First-principles data

Formula & Symmetry & System & Theory & Remark & Result \\
\hline
TaCs₃O₈ & I4̄2m, tetragonal & (110) in-plane biaxial strain of +3%, no out-of-plane cell relaxation & GGA-PBEsol & - & calculated VBM–CBM gap 2.95 eV \\
Zn₂Pb₂SSe₃ & Pm, monoclinic & - & PBE+SOC & doubtful: it includes the strain energy of another functional's geometry & heat of formation -0.45 eV atom⁻¹ \\
SnZrPb₂O₆ & Amm2, orthorhombic & -1% biaxial strain parallel to (100) & r²SCAN & - & volume 14.1 A^3/atom \\
PtNbSe₄ & P2/m, monoclinic & under 1 GPa pressure & r2SCAN+rVV10 & - & calculated VBM–CBM gap 0.00 eV \\